Computed values

Formula, System, Method, DOS near EF (about ±0.2 eV) [states/eV per atom], Average band velocity magnitude at EF [10⁵ m/s]
B2 RuZr, P = 10 GPa, LDA+SOC, 0.303, 6.742